Simulation summary

Task: estimate the ωB97X-D3(BJ) result for gaseous HfCl2(NH3)⁻ (doublet, in loosely held pieces, anion of: amminedichlorohafnium).
Answer: distance between the closest pair of hafnium and chlorine atoms 2.407 angstrom and Hf–N interatomic distance 3.959 angstrom